First-principles data

| Crystal | Symmetry | System | Functional | Remark | Result |
|---|---|---|---|---|---|
| Sr<sub>4</sub>Re<sub>6</sub>O<sub>19</sub> | Pn-3 | - | DFT (r2SCAN) | the magnetic order is undecided | largest atomic magnetic moment 0.32 Bohr magnetons; μ_0M_s 0.00 T; modulus of the electron spin polarization P(E<sub>F</sub>) 0.00 %; energy by which FM order is favored over the best competing order -4 meV per magnetic atom |
| NaAu | P6<sub>3</sub>/mmc | - | HSE06 with spin-orbit coupling | - | bandgap calculated using HSE06 with SOC 0.00 eV; E<sub>inv</sub> (HSE06, negative for inverted bands) -2.53 eV; topological energy gap from the HSE06 hybrid functional 0.00 eV |
| calcite-type InBO<sub>3</sub> | R-3c | - | r2SCAN+rVV10 | - | formation energy from the elements -2.34 eV atom⁻¹ |
| HgCdTe<sub>2</sub> | I-42d | - | hybrid DFT (HSE06) | - | computed minimum direct band gap 0.70 eV |
| Sc4TiTaMo4C10 | R-3m | (10-11) surface | DFT (r2SCAN) | - | specific surface energy 2.57 J/m² |
| KMgAlAs<sub>2</sub> | P2/m | temperature: 300 | DFT (r2SCAN) | - | lattice thermal conductivity along the c axis at 300 K (BTE, r2SCAN) 2.02 W/m·K |
| Sn2SeS | R3m | - | hybrid DFT (HSE06) | - | formation energy from the elements -0.37 eV atom⁻¹ |
| Zn<sub>2</sub>NiO<sub>4</sub>(001) surface | P4<sub>1</sub>22 | spin-restricted | r2SCAN+U | - | E<sub>vac</sub> − E<sub>VBM</sub> 5.79 eV |